DFT results

DFT (r2SCAN) gives orthorhombic Ba3Ga2N4 [#52] a magnetization M of 0.0 μ_B/atom.
DFT (r2SCAN) gives rhombohedral caesium phosphate [#146] a magnetization M of 0.0 μ_B/atom.
DFT (r2SCAN) gives monoclinic KNN [#8] a magnetization M of 0.0 μ_B/atom.
DFT (r2SCAN) predicts that tetragonal Ta4N5 [#87] has a magnetization M of 0.0 μ_B/atom.
optB86b-vdW gives trigonal HfZrAsI2 [#156] a magnetization M of 0.0 μ_B/atom.
DFT (PBE) gives rhombohedral BiCuTe3 [#160] a magnetization M of 0.0 μ_B/atom.
r²SCAN+rVV10 predicts that SrIn3 [I4/mcm] has a magnetization M of 0.0 μ_B/atom.
DFT (r2SCAN) gives rhombohedral ScPa3N6 [#148] a magnetization M of 0.0 μ_B/atom.
r²SCAN+rVV10 predicts that orthorhombic KLaRhH6 [#47] has a magnetization M of 0.0 μ_B/atom.
r²SCAN+rVV10 gives trigonal K2RhC2 [#164] a magnetization M of 0.0 μ_B/atom.
hybrid DFT (HSE06) gives trigonal Cs2Al2As2O7 [#164] a magnetization M of 0.0 μ_B/atom.
DFT (r2SCAN) gives NaIrCdH6 [F-43m] a magnetization M of 0.0 μ_B/atom.
DFT (r2SCAN) predicts that tetragonal Cs2ZnSiO4 [#82] has a magnetization M of 0.0 μ_B/atom.
DFT (PBE) predicts that ZrCoAl [Cmcm] has a magnetization M of 0.0 μ_B/atom.
r²SCAN+rVV10 gives wurtzite lithium fluoride a magnetization M of 0.0 μ_B/atom.
DFT (r2SCAN) predicts that tetragonal Ba2Nb5O5N4 [#123] has a magnetization M of 0.0 μ_B/atom.
DFT (r2SCAN) gives orthorhombic Li9Zn2P2F7 [#63] a magnetization M of 0.0 μ_B/atom.
DFT (r2SCAN) gives monoclinic Ca5Si2N6 [#12] a magnetization M of 0.0 μ_B/atom.
DFT (r2SCAN) gives orthorhombic Ti2SnSb3 [#42] a magnetization M of 0.0 μ_B/atom.
DFT (PBE) gives cubic CaY3Si [#221] a magnetization M of 0.0 μ_B/atom.
DFT (r2SCAN) predicts that orthorhombic Li6GeSi [#74] has a magnetization M of 0.0 μ_B/atom.
vdW-DF-cx gives trigonal ThAl2C2 [#164] a magnetization M of 0.0 μ_B/atom.
r²SCAN+rVV10 gives (BrCl)2(BrF3) [Cm] a magnetization M of 0.0 μ_B/atom.
rev-vdW-DF2 predicts that monoclinic K3H2(OH) [#8] has a magnetization M of 0.0 μ_B/atom.